Simulation summary

With mBEEF, we obtain for a sheet of PbGe2Br6 [C2/m] (2 layers) an ionization energy of 7.07 eV.
Calculations on a neutral La self-interstitial (Laᵢ) in La₃Pt₄Zn₄ [#12] (33-atom supercell, elemental reference states) with BEEF-vdW (remark: doubtful: it includes the strain energy of another functional's geometry) yield a ΔEf of 2.69 eV.
Calculations on ordered GeSe₀.₂₅Te₀.₇₅ [#6] with GW (G₀W₀@HSE06) (remark: doubtful) yield a median of the optical transition energies of 1.385 eV.
Calculations on P incorporated on the As sublattice (P_As) (next to 2 Al and 2 B) in Al₂BAs₃ [#44] (on 1 of 27 sublattice sites) with HSE06 yield a calculated largest spacing between adjacent energy levels near the Fermi level of 1.584 eV and a calculated occupied-unoccupied gap of 1.584 eV.
Calculations on K4Au4SeS7 [Imm2] with MACE-MPA-0 (machine-learned potential) yield a maximum zone-centre vibrational frequency of the computational cell of 303.9 cm^-1 and an E_mix (ref. KAuSe₂ and KAuS₂, both P4/mbm) of 0.028 meV/atom.
Calculations on Hf substituting for Sc (8-fold site) in Sc5Ge3 [P63/mcm] (1 in 20) with r2SCAN yield a DOS near EF (about ±0.4 eV) of 0.599 states/eV per atom.
With HSE06, we obtain for the (111) surface of Rh6Al2B [Fm-3m] (9.0 Å film) (remark: doubtful) a DOS near EF (about ±0.2 eV) of 0.392 states/eV per atom.
Calculations on Al incorporated on the Zn sublattice (Al_Zn) in PtAu₂Zn [#99] (on 1 of 8 sublattice sites) with PET-OMat-S (machine-learned potential) yield a substitution energy E_sub of -0.93 eV.